Simulation summary

MgAl2O4 spinel (Fd-3m) | derived from HSE06, and from the study of self-trapping (r2SCAN, with the carrier's self-interaction removed), with any spin-orbit correction | calculated band gap, with any spin-orbit shift, less the depth of the self-trapped hole's level 5.09 eV
SrCa4O5 (I4/m) | HSE06 | calculated band gap 5.17 eV